Compound	Symmetry	System	Theory	Remark	Result
Cu₂Al₃	P3̄m1	0.2 at.% excess Al	PBEsol + dilute-defect thermodynamics	the same calculation in r2SCAN missed its lab check on diffusion in compounds; a lower path may exist	apparent activation energy for diffusion parallel to c by the Cu vacancy mechanism at 300 °C, formation and migration energies combined 2.01 eV; Q_eff ∥ c (300 °C, Al antisite-vacancy pair, formation + migration) 2.92 eV; Q_eff ∥ c (300 °C, Cu antisite-vacancy pair, formation + migration) 1.53 eV; effective activation energy for divacancy-mediated diffusion along the c axis at 300 °C (formation + migration) 1.38 eV; effective activation energy of Cu interstitial diffusion along the c axis at 300 °C (formation + migration) 2.06 eV
adsorbed ScCl₃ on Al₃Sc(111) (mixed Al/Sc termination, Al precoverage 16.4 nm⁻²)	-	1.16 nm² cell	optB88-vdW//rev-vdW-DF2	the same calculation in rev-vdW-DF2 missed its lab check on clean surfaces; the surface itself rearranges	surface binding energy of the adsorbate, Eb (negative if bound) -2.96 eV; adsorption energy penalty vs. the clean surface (positive = weaker binding) 0.10 eV
H-capped Si(100)-(2×1) dimer surface, one H per dimer atom, after Br substitution of 3.4 H per square nanometre	-	reaction H(surface) + HBr(g) → Br(surface) + H2(g), 1.18 nm² cell	r²SCAN+rVV10	this method missed its lab check on metals	mean reaction energy between zero coverage and this coverage -0.91 eV; average reaction energy from 1.7 per nm² to this coverage -0.91 eV
a-In-Zn-O (cation ratio In:Zn = 1:1)	-	hydroxyl's O at interstitial H (charge +1)	r²SCAN with a full core hole	such values missed their lab check; a learned potential made the glass; some sites aren't minima in HSE06; most sites include a lasting rearrangement of the glass	shift in the O K-edge onset energy relative to the same atom in the defect-free structure, highest value among 15 sites 2.18 eV; standard deviation (1σ) of the O K-edge absorption onset shift over 15 sites 0.35 eV; mean change in the oxygen K-edge X-ray absorption onset energy of the same atom on introducing the defect (5 sites coordinated to 2 In and 1 Zn) 1.74 eV; shift of the onset of the O K-edge absorption (relative to the same atom without the defect, mean over the 4 sites where it's bonded to 3 In) 1.73 eV; mean change in the oxygen K-edge X-ray absorption onset energy of the same atom on introducing the defect (3 sites coordinated to 1 In and 2 Zn) 1.87 eV; shift of the onset of the O K-edge absorption (relative to the same atom without the defect, mean over the 3 sites where it's bonded to 3 Zn) 1.71 eV